formula, space group, system, functional, remark, result
CoLaC2(010), Cc, 10.8 Å thick film, r2SCAN+rVV10, -, surface energy per unit area 1.59 J/m^2
WZr3N6, Cmc21, "neutral point defect W_i, relative to the pure elements, supercell of 40 atoms", PET-OMat-S (machine-learned potential), -, formation energy E_f 3.91 eV
Rh3IrMo8Nb4, Cm, -, DFT (PBEsol), -, atomic volume 15.5 Å³/atom
Ir2NpSi2, P4/nmm, -, DFT (r2SCAN), not the ground state, D(E) averaged from about 0.4 eV below to about 0.4 eV above EF 0.778 states/eV per atom; spin polarization P close to the Fermi level 45.39 %; maximum site-projected spin moment 3.526 Bohr magnetons
Mg2Cd5Te7, R3m, -, DD-r2SCANH, -, computed widest band gap in the vicinity of the Fermi level 2.134 eV; computed energy gap between occupied and unoccupied states 2.134 eV
Sc3Mg5(100), I4/mmm, 7.5 Å thick film, DFT (PBEsol), -, work function Φ 3.84 eV
In5N2As2Sb(11-20), R3m, 6.0 Å thick film, DFT (r2SCAN), -, surface energy per unit area 0.40 J/m^2
SnAu4Ca3, R-3m, "neutral point defect V_Ca (8-fold site), relative to the pure elements, supercell of 32 atoms", r2SCAN+SOC, doubtful: it includes the strain energy of another functional's geometry, formation energy E_f 2.49 eV
fluorite-type barium difluoride(110), -, 8.7 Å thick film, DFT (r2SCAN), -, electron affinity χ 0.38 eV
AgIn5S4Se4, P-42m, "Al substituting for In (next to 2 S and 2 Se), 1 in 10", AM05, doubtful: it includes the strain energy of another functional's geometry, energy of substitution -0.79 eV
Zn2Sc(10-10), P63/mmc, 9.0 Å thick film, DFT (PBEsol), -, work function Φ 3.50 eV
Hf6NiGa2, P-62m, -, DFT (r2SCAN), -, lattice parameter along the a axis 7.696 Å; cell parameter along the c axis 3.345 Å
Al2SnTe, I-42d, -, DD-r2SCANH, -, computed widest band gap in the vicinity of the Fermi level 1.662 eV; computed energy gap between occupied and unoccupied states 1.662 eV
ZnBeSeTe, Pmm2, "neutral point defect Be_Te, 32-atom simulation cell", hybrid DFT (HSE06), -, computed widest band gap in the vicinity of the Fermi level 1.681 eV; computed energy gap between occupied and unoccupied states 1.681 eV
CaGa2As2O7, R32, "neutral O vacancy (2-fold site), 36-atom cell", DFT (r2SCAN), -, computed widest band gap in the vicinity of the Fermi level 4.246 eV; computed energy gap between occupied and unoccupied states 4.246 eV
AlCo2, Cmmm, -, OFR2, -, D(E) averaged from about 0.2 eV below to about 0.2 eV above EF 0.670 states/eV per atom; spin polarization P close to the Fermi level -23.90 %; maximum site-projected spin moment 1.900 Bohr magnetons
Al3MnY3Si2, P-62m, -, DFT (PBEsol), -, formation enthalpy -0.64 eV/atom
AgY5, P4/mmm, "point defect Sc_Y (site 1 of 3), substitution level 1/20", DFT (r2SCAN), -, D(E) averaged from about 0.4 eV below to about 0.4 eV above EF 1.450 states/eV per atom
SnZrBr6, R-3, -, DFT (PBEsol), -, effective mass of electrons 0.51 m_0
Cu2Sc3(110), P4/mmm, 9.1 Å thick film, hybrid DFT (HSE06), -, computed VBM–CBM gap 0.00 eV
Pt2Ge, P31m, "point defect W_Pt (11-fold site), substitution level 1/18", optB88-vdW, doubtful: it includes the strain energy of another functional's geometry, energy of substitution 1.75 eV
AgCoTi4, P4/mmm, -, MACE-MPA-0 (machine-learned potential), -, frequency of the lowest Γ-point optical mode (negative values denote imaginary frequencies) 88.33 cm-1
AuPd4W, Pmmm, -, r2SCAN+D3(BJ)-ATM+SOC, -, D(E) averaged from about 0.2 eV below to about 0.2 eV above EF 0.533 states/eV per atom
platinum, -, "film, in (111) orientation,, slab thickness of about 9 Å", DFT (PBEsol), -, lattice parameter along the a axis 2.770 Å; average nearest-neighbor distance 2.762 Å; thickness between the outermost atoms 6.779 Å
Zn3SSe2, P3m1, "neutral point defect H_i, 36-atom simulation cell", DD-PBE0, -, computed widest band gap in the vicinity of the Fermi level 1.205 eV; computed energy gap between occupied and unoccupied states 1.039 eV; net spin magnetisation per cell 1 Bohr magnetons; maximum site-projected spin moment 0.146 Bohr magnetons
Ga2Rh4La3, C2/m, -, DFT (r2SCAN), -, atomic volume 21.1 Å³/atom
AlLaGe2, P-3m1, -, hybrid DFT (HSE06), -, D(E) averaged from about 0.4 eV below to about 0.4 eV above EF 0.292 states/eV per atom; Voigt–Reuss–Hill shear modulus 31.45 GPa; Young's modulus E in the Hill approximation 82.23 GPa; elastic modulus C11 106.6 GPa; elastic modulus C12 61.00 GPa; elastic modulus C13 46.20 GPa
orthorhombic zinc tin nitride(010), Pna21, 10.1 Å thick film, HSE12s, -, electron affinity χ 4.59 eV
Zn4Cu8Ca, C2/m, "point defect In_Zn, substitution level 1/8", DFT (LDA), doubtful: it includes the strain energy of another functional's geometry, energy of substitution 0.64 eV
HgZnAu4Ge2S8, Pm, -, PET-OMAD-S (machine-learned potential), doubtful: the cell and its end members may not have kept one structure, mixing energy relative to Au2HgGeS4 and Au2ZnGeS4 in the Pmn21 structure 2.843 meV per atom
Fe8Ti3Sc, R3m, "point defect Cr_Fe (site 1 of 4), substitution level 1/24", vdW-DF-C09, doubtful, D(E) averaged from about 0.4 eV below to about 0.4 eV above EF 0.993 states/eV per atom; spin polarization P close to the Fermi level -4.78 %; net spin magnetisation per cell 33 Bohr magnetons; maximum site-projected spin moment 1.878 Bohr magnetons
SrTeF6, C2/m, "(010) surface, 9.5 Å film", DFT (r2SCAN), -, ionization energy 6.51 eV